Calculated properties

When a neutral Te-on-S antisite (3-fold site) in BiSb3S2Te4 (P1) (30-atom cell, from the pure elements) is calculated with vdW-DF-cx, the energy of formation is 0.42 eV.
We ran DFT-PBE on TiSi2O6 (C222) and found that its cell parameter a is 5.178 Å, its b is 9.491 Å and its c lattice constant is 5.856 Å.